- PtS-type platinum(II) oxide (101) surface, outermost layer O, subsurface 2 Pt: r2SCAN meta-GGA tensile surface stress averaged over directions 2.7 N/m
- Hf<sub>3</sub>Ge<sub>2</sub> (110) surface (P4/mbm), outermost layer Hf, subsurface 2 Hf and, on the other side, outermost layer Ge, subsurface Hf<sub>2</sub>Ge<sub>2</sub>: r2SCAN meta-GGA mean surface energy 2.23 J/m², mean tensile surface stress averaged over directions 2.2 N/m